Simulation summary

| formula | system | theory | zero-point energy correction to the reaction energy, from separated reactants to product [eV] |
|---|---|---|---|
| mono-H-terminated Si(100)-(2×1) (one H bonded to each dimer atom) | etch step (*Ge)(*Si)(*SiH)SiH + H(g) → (*Ge)(*Si)SiH2 + *SiH• (H• breaking the Si-Si dimer bond; Ge in place of one of the site's Si neighbours), 1.18 nm² cell | r2SCAN+rVV10 | 0.17 |